compound, case, method, remark, result
gas-phase ligand exchange between WF₆ and AlI₃ to form WF₅I and AlFI₂, -, PBE0-D3(BJ)//ωB97X-D3(BJ) (ωB97X-V for some structures), "not checked against measurements; the saddle lies below the separated products; part of the path wasn't followed, so the barrier may be higher", "transition-state enthalpy at 298 K (relative to the separated reactants, singlet path) 25.9 kJ/mol"
gas-phase silylation Ir(CH2CHCHCH2)Cp + SiH4 → Ir(CH2CHCHCH2)(SiH3) + CpH, -, ωB97M-V//ωB97X-D3(BJ), not checked against measurements, "transition-state enthalpy at 298 K (relative to the separated reactants, singlet path, step 2 of 2) 113.2 kJ/mol"
gas-phase ligand exchange between WF₆ and AlH₃ to form WHF₅ and AlH₂F, -, r2SCAN-D4//ωB97X-D3(BJ), not checked against measurements, "transition-state enthalpy at 298 K (relative to the separated reactants, singlet path, step 1 of 2) -5.2 kJ/mol"
addition channel of the gas-phase MoO₂Cl₂ + BCl₃ reaction leading to MoO(BCl₂O)Cl₃, -, CCSD(T)//ωB97X-D3(BJ), "not checked against measurements; part of the path wasn't followed, so the barrier may be higher; its basis overbinds saddles with such heavy atoms, so the barrier is probably too low", "transition-state enthalpy at 298 K (relative to the separated reactants, singlet path) 8.0 kJ/mol"
gas-phase silylation reaction WOF₄ + Si₂H₆ → WO(SiH₃)F₃ + SiH₃F, -, PBE0-D3(BJ)//ωB97X-D3(BJ), "not checked against measurements; DFT didn't confirm the whole path; part of the path wasn't followed, so the barrier may be higher", "transition-state enthalpy at 298 K (relative to the separated reactants, singlet path) 143.0 kJ/mol"
gas-phase ligand exchange between Ti(CH₃)Cl₃ and AlH₃ to form TiHCl₃ and AlH₂(CH₃), -, PBE0-D3(BJ)//ωB97X-D3(BJ), not checked against measurements; a lower saddle may exist, "transition-state enthalpy at 298 K (relative to the separated reactants, singlet path, step 1 of 2) -7.7 kJ/mol"
gas-phase ligand exchange Cu(iPr-amd) + AlH(CH3)2 → CuH + Al(iPr-amd)(CH3)2, "iPr-amd: N,N'-diisopropylacetamidinate", r2SCAN-D4//ωB97X-D3(BJ), not checked against measurements, "transition-state enthalpy at 298 K (relative to the separated reactants, singlet path, step 2 of 2) -259.0 kJ/mol"
the gas-phase ligand exchange MoF6 + AlH3 → MoHF5 + AlH2F, -, PBE0-D3(BJ)//ωB97X-D3(BJ), not checked against measurements, "transition-state enthalpy at 298 K (relative to the separated reactants, singlet path, step 2 of 2) -91.9 kJ/mol"
insertion reaction TiBr₄ + SiCl₂ → Ti(SiBrCl₂)Br₃ in the gas phase, -, r2SCAN-D4//ωB97X-D3(BJ), "the same calculation in ωB97M-V missed its lab check on activation energies; part of the path wasn't followed, so the barrier may be higher", "transition-state enthalpy at 298 K (relative to the separated reactants, singlet path) 16.3 kJ/mol"
homogeneous gas-phase protolytic reaction between MoO₂Br₂ and N₂H₄ producing MoO₂(NH₂NH)Br and HBr, -, r2SCAN-D4//ωB97X-D3(BJ), the same calculation in ωB97M-V missed its lab check on activation energies, "transition-state enthalpy at 298 K (relative to the separated reactants, singlet path, step 2 of 2) -14.3 kJ/mol"
the gas-phase reaction HN(CH3)2 + Si(OH)3(Si(OH)3) → SiH(OH)3 + Si(OH)3(N(CH3)2), "second reactant: a molecular model of an oxygen vacancy, which is an Si-Si bond; surface modeled: silica", PW6B95-D3(BJ)//ωB97X-D3(BJ), not checked against measurements, "transition-state enthalpy at 298 K (relative to the separated reactants, singlet path, step 1 of 2) 54.5 kJ/mol"
the gas-phase silylation Rh(acac)(cod) + SiH4 → Rh(SiH3)(cod) + Hacac, "Hacac: acetylacetone (enol), acac: acetylacetonate, cod: 1,5-cyclooctadiene", PBE0-D3(BJ)//ωB97X-D3(BJ), not checked against measurements, "transition-state enthalpy at 298 K (relative to the separated reactants, singlet path, step 1 of 2) 24.0 kJ/mol"